monoclinic Ta$_{2}$Se$_{3}$ in P2$_{1}$/m, (100) in-plane biaxial strain of -1.5% | r2SCAN | maximum first-shell bond length around selenium 3.030 Å | out-of-plane strain ε$_{⊥}$ for the (100) orientation 0.945 %
monoclinic Mo$_{2}$TaSe$_{6}$ in Cm, (001) in-plane biaxial strain of -1.6% | r²SCAN+D3(BJ) | maximum first-shell bond length around selenium 2.569 Å | out-of-plane strain ε$_{⊥}$ for the (001) orientation 0.856 %
monoclinic ordered Al$_{1.5}$Ga$_{0.5}$Se$_{3}$ in Cm, (001) in-plane biaxial strain of +3% | HSE06 | maximum first-shell bond length around selenium 2.481 Å | out-of-plane strain ε$_{⊥}$ for the (001) orientation -1.267 %
orthorhombic Al$_{2}$Se$_{3}$ in Pna2$_{1}$, under uniaxial strain of +1.6% in the [100] direction | r2SCAN | maximum first-shell bond length around selenium 3.242 Å | strain averaged over the two transverse directions -0.335 %
orthorhombic Sc$_{2}$Se$_{3}$ in Fddd | HSE06 | maximum first-shell bond length around selenium 2.735 Å
orthorhombic Sn$_{2}$PbSe$_{3}$ in Immm, (001) in-plane biaxial strain of +2.25% | r2SCAN | maximum first-shell bond length around selenium 3.105 Å | out-of-plane strain ε$_{⊥}$ for the (001) orientation -1.577 %
Y3GaSe2 in Immm, at 3 GPa | r2SCAN | maximum first-shell bond length around selenium 2.895 Å | volume strain ε$_{V}$ -3.758 %
orthorhombic PtLa$_{4}$Se$_{3}$ in Cmmm, under uniaxial strain of +1% in the [010] direction | r2SCAN | maximum first-shell bond length around selenium 3.155 Å | strain averaged over the two transverse directions -0.179 %
K2Cd2STeSe in Cm, +0.75% biaxial strain in the (001) plane | HSE06 | maximum first-shell bond length around selenium 2.749 Å | out-of-plane strain ε$_{⊥}$ for the (001) orientation -0.661 %
orthorhombic Se in Cmme | r²SCAN+D3(BJ) | maximum first-shell bond length around selenium 2.158 Å
CaAg2PbSSe3 in P1, at 1 GPa | PBEsol | maximum first-shell bond length around selenium 3.241 Å | volume strain ε$_{V}$ -2.603 %
triclinic C$_{14}$N$_{2}$H$_{6}$SeS in P1 | r²SCAN+D3(BJ) | maximum first-shell bond length around selenium 1.913 Å
Cd4Hg2SeSTe4 in C222 | HSE06 | maximum first-shell bond length around selenium 2.707 Å
monoclinic AlLaTeSe in Pm, under uniaxial strain of -2.25% in the [010] direction | HSE06 | maximum first-shell bond length around selenium 2.565 Å | strain averaged over the two transverse directions 0.724 %
monoclinic ReVSe$_{3}$Te in Pm, (001) in-plane biaxial strain of -3% | r²SCAN+D3(BJ) | maximum first-shell bond length around selenium 2.581 Å | out-of-plane strain ε$_{⊥}$ for the (001) orientation 3.523 %
orthorhombic GeSe$_{2}$ in Fdd2 | r2SCAN | maximum first-shell bond length around selenium 2.379 Å
monoclinic ordered Sn$_{0.2}$Ge$_{0.8}$Se in C2/m, under uniaxial strain of +0.5% in the [100] direction | r2SCAN | maximum first-shell bond length around selenium 2.948 Å | strain averaged over the two transverse directions -0.167 %
Sb8Se5STe6 in Cm, -1.5% uniaxial strain along [100] | r²SCAN+D3(BJ) | maximum first-shell bond length around selenium 2.879 Å | strain averaged over the two transverse directions 0.324 %
orthorhombic ZnCd$_{2}$SSe$_{2}$ in Cmc2$_{1}$, under uniaxial strain of +2.4% in the [100] direction | HSE06 | maximum first-shell bond length around selenium 2.674 Å | strain averaged over the two transverse directions -0.822 %
α-GeSe, under uniaxial strain of -0.75% in the [010] direction | r²SCAN+rVV10 | maximum first-shell bond length around selenium 2.558 Å | strain averaged over the two transverse directions 0.409 %
orthorhombic ReMoW$_{2}$Se$_{8}$ in Imm2, (010) in-plane biaxial strain of +2% | r²SCAN+D3(BJ) | maximum first-shell bond length around selenium 2.584 Å | out-of-plane strain ε$_{⊥}$ for the (010) orientation -1.214 %
HfSe3 in P21/m, +2% uniaxial strain along [100] | HSE06+D3 | maximum first-shell bond length around selenium 2.898 Å | strain averaged over the two transverse directions -0.230 %
Te3Se4 in C2/m, at 1.5 GPa | r²SCAN+D3(BJ) | maximum first-shell bond length around selenium 2.870 Å | volume strain ε$_{V}$ -5.044 %
monoclinic C$_{5}$RuSe$_{5}$ in C2/c, external pressure of 8 GPa | r²SCAN+rVV10 | maximum first-shell bond length around selenium 1.692 Å | volume strain ε$_{V}$ -28.43 %
triclinic C$_{18}$H$_{14}$O$_{2}$Se$_{2}$ in P$\bar{1}$ | r²SCAN+D3(BJ) | maximum first-shell bond length around selenium 1.878 Å
monoclinic SnPb$_{5}$S$_{5}$Se in Pm, under uniaxial strain of +1% in the [100] direction | HSE06 | maximum first-shell bond length around selenium 3.134 Å
monoclinic ordered PbSn$_{3}$Se$_{3.5}$S$_{0.5}$ in Cm, (010) in-plane biaxial strain of +2% | r²SCAN+rVV10 | maximum first-shell bond length around selenium 3.266 Å | out-of-plane strain ε$_{⊥}$ for the (010) orientation -1.013 %
monoclinic ReMo$_{2}$S$_{4}$Se$_{2}$ in Cm, (001) in-plane biaxial strain of -1.5% | r²SCAN+D3(BJ) | maximum first-shell bond length around selenium 2.538 Å | out-of-plane strain ε$_{⊥}$ for the (001) orientation 0.618 %
As2Se3 in C2/m, at 3 GPa | HSE06+D3 | maximum first-shell bond length around selenium 2.761 Å | volume strain ε$_{V}$ -9.541 %
monoclinic Mo$_{3}$TiSSe$_{7}$ in Cm, external pressure of 1 GPa | r²SCAN+D3(BJ) | maximum first-shell bond length around selenium 2.609 Å | volume strain ε$_{V}$ -2.144 %
orthorhombic ordered ZnS$_{0.25}$Se$_{0.5}$Te$_{0.25}$ in Pmm2, external pressure of 4 GPa | PBEsol | maximum first-shell bond length around selenium 2.416 Å | volume strain ε$_{V}$ -5.399 %
monoclinic Se$_{2}$S in P2$_{1}$, external pressure of 4 GPa | r²SCAN+D3(BJ) | maximum first-shell bond length around selenium 2.394 Å | volume strain ε$_{V}$ -16.03 %